Simulation summary

formula; symmetry; theory; result
monoclinic ReAg₃Cl₂F₆; C2/m; r2SCAN meta-GGA; "electrons per atom (filled shells, F 2p) 5.5; band centre from the valence band top (filled shells, F 2p) -5.50 eV"
TiNi14Zn; P4/mmm; r2SCAN meta-GGA; "electrons per atom (filled shells, Ti 3d) 3.0; band centre from the Fermi level (filled shells, Ti 3d) -2.80 eV; electrons per atom (filled shells, Ni 3d) 8.8; band centre from the Fermi level (filled shells, Ni 3d) -2.23 eV; electrons per atom (filled shells, Zn 3d) 10; band centre from the Fermi level (filled shells, Zn 3d) -7.32 eV"
monoclinic TlCl₄; C2/m; r²SCAN+rVV10; "electrons per atom (filled shells, Tl 6s) 1.0; band centre from the valence band top (filled shells, Tl 6s) -6.13 eV; electrons per atom (filled shells, Tl 6p) 1.3; electrons per atom (filled shells, Cl 3p) 5.2; band centre from the valence band top (filled shells, Cl 3p) -1.96 eV"
triclinic C₁₄H₂₄Cu₂O₂₂; P1̄; r²SCAN+rVV10; "electrons per atom (filled shells, Cu 3d) 9.2; band centre from the valence band top (filled shells, Cu 3d) -1.67 eV; electrons per atom (filled shells, H 1s) 0.4; band centre from the valence band top (filled shells, H 1s) -7.02 eV; electrons per atom (filled shells, C 2p) 2.3; band centre from the valence band top (filled shells, C 2p) -5.64 eV"
monoclinic Pt₃LaSi₂; C2/m; r2SCAN meta-GGA; "electrons per atom (filled shells, Si 3p) 2.8; band centre from the Fermi level (filled shells, Si 3p) -4.46 eV"
trigonal W₃Nb₂Ta₄; P3̄m1; r2SCAN meta-GGA; "electrons per atom (filled shells, Ta 5d) 4.0; band centre from the Fermi level (filled shells, Ta 5d) -1.92 eV; electrons per atom (filled shells, Nb 4d) 4.4; band centre from the Fermi level (filled shells, Nb 4d) -1.87 eV; electrons per atom (filled shells, W 5d) 5.0; band centre from the Fermi level (filled shells, W 5d) -2.06 eV"
monoclinic Al₁₁RuCa; C2/m; r2SCAN meta-GGA; "electrons per atom (filled shells, Ru 4d) 7.7; band centre from the Fermi level (filled shells, Ru 4d) -2.96 eV; electrons per atom (filled shells, Al 3p) 2.2; band centre from the Fermi level (filled shells, Al 3p) -4.28 eV"
triclinic C₁₂H₁₀Dy₂O₁₆; P1̄; r²SCAN+rVV10; "electrons per atom (filled shells, Dy 5d) 1.2; band centre from the valence band top (filled shells, Dy 5d) -4.20 eV; electrons per atom (filled shells, H 1s) 0.4; band centre from the valence band top (filled shells, H 1s) -6.52 eV; electrons per atom (filled shells, C 2p) 2.3; band centre from the valence band top (filled shells, C 2p) -5.23 eV"
orthorhombic Al₅AgPtLa; Imm2; r2SCAN meta-GGA; "electrons per atom (filled shells, Ag 4d) 9.7; band centre from the Fermi level (filled shells, Ag 4d) -6.47 eV; electrons per atom (filled shells, Al 3p) 2.2; band centre from the Fermi level (filled shells, Al 3p) -3.73 eV"
tetragonal Ga₃Pd₁₂Ta; P4/mmm; r2SCAN meta-GGA; "electrons per atom (filled shells, Ga 4p) 1.9; band centre from the Fermi level (filled shells, Ga 4p) -3.78 eV"
monoclinic Ni₂La₅; C2/c; r2SCAN meta-GGA; "electrons per atom (filled shells, La 5d) 2.3; band centre from the Fermi level (filled shells, La 5d) -1.38 eV; electrons per atom (filled shells, La 4f) 0.1; band centre from the Fermi level (filled shells, La 4f) -1.26 eV; electrons per atom (filled shells, Ni 3d) 8.8; band centre from the Fermi level (filled shells, Ni 3d) -2.10 eV"
Ho2Co12P7; P-6; r2SCAN meta-GGA; "electrons per atom (filled shells, Ho 5d) 2.5; electrons per atom (filled shells, Co 3d) 7.9; band centre from the Fermi level (filled shells, Co 3d) -2.26 eV; electrons per atom (filled shells, P 3p) 3.7; band centre from the Fermi level (filled shells, P 3p) -5.49 eV"
orthorhombic Sn₂GaInAu₄; Imma; r2SCAN meta-GGA; "electrons per atom (filled shells, Ga 4s) 1.5; band centre from the Fermi level (filled shells, Ga 4s) -5.90 eV; electrons per atom (filled shells, Ga 4p) 2.0; band centre from the Fermi level (filled shells, Ga 4p) -3.80 eV; electrons per atom (filled shells, Sn 5s) 1.7; band centre from the Fermi level (filled shells, Sn 5s) -6.93 eV"
Cs3Sb2I9; P-3m1; r²SCAN+rVV10; "electrons per atom (filled shells, Cs 5p) 6.0; band centre from the valence band top (filled shells, Cs 5p) -7.98 eV; electrons per atom (filled shells, Sb 5s) 1.9; band centre from the valence band top (filled shells, Sb 5s) -8.41 eV; electrons per atom (filled shells, Sb 5p) 2.5; electrons per atom (filled shells, I 5p) 5.4"
Nb2Se3S; P3m1; r²SCAN+rVV10; "electrons per atom (filled shells, Nb 4d) 4.0; electrons per atom (filled shells, Se 4p) 4.3; band centre from the Fermi level (filled shells, Se 4p) -2.97 eV; electrons per atom (filled shells, S 3p) 4.4; band centre from the Fermi level (filled shells, S 3p) -3.45 eV"
orthorhombic Ga₂Ru₃Mn; Cmmm; r2SCAN meta-GGA; "electrons per atom (filled shells, Mn 3d) 5.5; band centre from the Fermi level (filled shells, Mn 3d) -2.84 eV; electrons per atom (filled shells, Ru 4d) 7.4; band centre from the Fermi level (filled shells, Ru 4d) -2.31 eV; electrons per atom (filled shells, Ga 4s) 1.0; band centre from the Fermi level (filled shells, Ga 4s) -7.39 eV"
trigonal Ag₆BrCl₅; P3m1; r²SCAN+rVV10; "electrons per atom (filled shells, Ag 4d) 9.9; band centre from the valence band top (filled shells, Ag 4d) -2.25 eV; electrons per atom (filled shells, Br 4p) 5.5; band centre from the valence band top (filled shells, Br 4p) -3.23 eV; electrons per atom (filled shells, Cl 3p) 5.6; band centre from the valence band top (filled shells, Cl 3p) -3.29 eV"
tungsten bronze Nb₅YK₂O₁₅; -; r2SCAN meta-GGA; "electrons per atom (filled shells, O 2p) 4.9; band centre from the valence band top (filled shells, O 2p) -2.44 eV"
orthorhombic HfLaO₂N; I2₁2₁2₁; r2SCAN meta-GGA; "electrons per atom (filled shells, O 2p) 4.9; band centre from the valence band top (filled shells, O 2p) -3.26 eV; electrons per atom (filled shells, N 2p) 4.1; band centre from the valence band top (filled shells, N 2p) -1.44 eV"
monoclinic SnRhCa₂Ge; C2/m; r2SCAN meta-GGA; "electrons per atom (filled shells, Rh 4d) 8.5; band centre from the Fermi level (filled shells, Rh 4d) -2.52 eV; electrons per atom (filled shells, Sn 5s) 1.6; band centre from the Fermi level (filled shells, Sn 5s) -7.31 eV; electrons per atom (filled shells, Sn 5p) 3.7; band centre from the Fermi level (filled shells, Sn 5p) -1.88 eV"
monoclinic AsTe₂; C2/m; r²SCAN+rVV10; "electrons per atom (filled shells, As 4s) 1.9; band centre from the Fermi level (filled shells, As 4s) -10.73 eV; electrons per atom (filled shells, As 4p) 3.1; band centre from the Fermi level (filled shells, As 4p) -3.99 eV; electrons per atom (filled shells, Te 5s) 1.9; band centre from the Fermi level (filled shells, Te 5s) -11.18 eV"
orthorhombic Sc₂YLa; Cmmm; r2SCAN meta-GGA; "electrons per atom (filled shells, La 5d) 2.9; band centre from the Fermi level (filled shells, La 5d) -1.01 eV; electrons per atom (filled shells, La 4f) 0.1; band centre from the Fermi level (filled shells, La 4f) -0.41 eV; electrons per atom (filled shells, Y 4d) 2.2; band centre from the Fermi level (filled shells, Y 4d) -0.89 eV"
orthorhombic RhScSr₂O₅; Cmc2₁; r2SCAN meta-GGA; "electrons per atom (filled shells, Sc 3d) 1.3; band centre from the valence band top (filled shells, Sc 3d) -3.56 eV; electrons per atom (filled shells, Rh 4d) 7.4; band centre from the valence band top (filled shells, Rh 4d) -2.35 eV; electrons per atom (filled shells, O 2p) 5.1; band centre from the valence band top (filled shells, O 2p) -3.13 eV"
orthorhombic C₇H₈ClNOZn; P2₁2₁2₁; r²SCAN+rVV10; "electrons per atom (filled shells, C 2p) 2.8; band centre from the valence band top (filled shells, C 2p) -4.81 eV; electrons per atom (filled shells, O 2p) 5.0; band centre from the valence band top (filled shells, O 2p) -2.94 eV; electrons per atom (filled shells, Cl 3p) 5.7; band centre from the valence band top (filled shells, Cl 3p) -1.25 eV"
AgCrSe2; R3m; r2SCAN meta-GGA; "electrons per atom (filled shells, Ag 4d) 9.8; band centre from the valence band top (filled shells, Ag 4d) -3.82 eV; electrons per atom (filled shells, Cr 3d) 4.7; band centre from the valence band top (filled shells, Cr 3d) -2.30 eV; electrons per atom (filled shells, Se 4p) 4.7; band centre from the valence band top (filled shells, Se 4p) -3.15 eV"
trigonal RhSrSbO₆; P312; r2SCAN meta-GGA; "electrons per atom (filled shells, Rh 4d) 6.7; band centre from the valence band top (filled shells, Rh 4d) -4.24 eV; electrons per atom (filled shells, Sb 5s) 0.7; band centre from the valence band top (filled shells, Sb 5s) -8.21 eV; electrons per atom (filled shells, Sb 5p) 1.0; band centre from the valence band top (filled shells, Sb 5p) -5.16 eV"
tetragonal CuK₃Cl₅; I422; r²SCAN+U+rVV10; "electrons per atom (filled shells, K 3p) 6.0; band centre from the valence band top (filled shells, K 3p) -11.48 eV; electrons per atom (filled shells, Cu 3d) 9.3; band centre from the valence band top (filled shells, Cu 3d) -3.52 eV; electrons per atom (filled shells, Cl 3p) 5.7; band centre from the valence band top (filled shells, Cl 3p) -1.36 eV"
hexagonal PaK₂Si₃O₉; P6₃/m; r2SCAN meta-GGA; "electrons per atom (filled shells, Si 3p) 0.9; band centre from the valence band top (filled shells, Si 3p) -8.10 eV; electrons per atom (filled shells, O 2p) 5.0; band centre from the valence band top (filled shells, O 2p) -6.33 eV"
1T-SiTe₂; -; r²SCAN+rVV10; "electrons per atom (filled shells, Si 3p) 2.6; electrons per atom (filled shells, Te 5s) 1.8; band centre from the Fermi level (filled shells, Te 5s) -10.91 eV; electrons per atom (filled shells, Te 5p) 4.1; band centre from the Fermi level (filled shells, Te 5p) -2.65 eV"
monoclinic AgAs₂O₆; C2/m; r2SCAN meta-GGA; "electrons per atom (filled shells, Ag 4d) 9.4; band centre from the valence band top (filled shells, Ag 4d) -2.73 eV; electrons per atom (filled shells, As 4s) 0.7; band centre from the valence band top (filled shells, As 4s) -10.36 eV; electrons per atom (filled shells, As 4p) 1.2; band centre from the valence band top (filled shells, As 4p) -6.21 eV"
monoclinic Al₄Si₂O₉HF₃; Pc; r2SCAN meta-GGA; "electrons per atom (filled shells, O 2p) 5.2; band centre from the valence band top (filled shells, O 2p) -2.88 eV; electrons per atom (filled shells, F 2p) 5.7; band centre from the valence band top (filled shells, F 2p) -4.05 eV"
RbPd2S3; R-3m; r2SCAN meta-GGA; "electrons per atom (filled shells, Rb 4p) 6.0; band centre from the valence band top (filled shells, Rb 4p) -10.80 eV; electrons per atom (filled shells, Pd 4d) 8.8; band centre from the valence band top (filled shells, Pd 4d) -2.51 eV; electrons per atom (filled shells, S 3p) 4.6; band centre from the valence band top (filled shells, S 3p) -2.60 eV"